Calculated properties

crystal  symmetry  theory  result
ε-Ag2V4O11  #12  an optimally tuned hybrid (PBE-based)  tuned short-range Hartree–Fock exchange fraction 38.3 %; spread of the Wannier function used for tuning 0.95 Å²
Mn2FeAl3  #12  r²SCAN, with independent particles  imaginary part of the film's refractive index at 248 nm 2.34; thin-film refractive index (n) at λ = 248 nm 2.29